Calculated properties

| Compound | Symmetry | Method | Remark | Result | lab value |
|---|---|---|---|---|---|
| HfTi3NbN5 | No. 8 | r2SCAN | - | ΔE_f -1.77 eV/atom | - |
| tungstia | No. 176 | r²SCAN+U | - | mass density 6.24 g/cc; energy relative to the most stable decomposition products 138 meV per atom | WO3 (P21/c): density = 7.16 g/cm³ (specific gravity) |
| magnesium selenate | No. 74 | a calculation of effective masses (r²SCAN on HSE06's structure, without spin-orbit coupling) | or more | effective hole mass m_h* along the direction of largest mass 50 m₀ | - |
| CsCuF3 | No. 140 | r²SCAN+U | - | maximum local moment m_max 0.76 μ_B; magnetic polarization J 0.00 T; E(lowest non-FM order) − E(FM) -45 meV per magnetic atom | - |
| NaAgIn2Se4 | P2/c | r²SCAN+rVV10 | - | volume per atom 22.8 Å3/atom | - |
| Zr2NbC2N | Immm | PBEsol | - | compression modulus 273 GPa | - |
| TlTaO3 | No. 92 | r2SCAN | - | mass density 9.53 g/cc; energy relative to the most stable decomposition products -59 meV per atom; crystal binding energy relative to isolated atoms 6.19 eV/atom | - |
| TiOsIr2 | P4/mmm | r2SCAN | - | volume per atom 14.3 Å3/atom | - |
| Sr2AuO3 | Cmcm | r²SCAN with independent particles and HSE06's gap, at long wavelengths | - | static birefringence Δn (IPA) 0.109; index of refraction n(λ → ∞) at the independent-particle level 2.26 | - |
| La3IrO | No. 62 | r2SCAN | - | ΔE_f -1.63 eV/atom | - |
| beryllium tetraboride | No. 87 | r2SCAN | - | ΔE_f 1.10 eV/atom | BeB4 (phase not stated): formation enthalpy = -20.8 kcal/mol, or -0.18 eV/atom (298 K) |
| Li5AgIn4Al2Te12 | C2 | Meep, on r²SCAN with the gap of HSE06 | - | wire-grid polarizer extinction ratio at 248 nm 57.8 dB; TM transmittance of the wire-grid polarizer at 248 nm 41 % | - |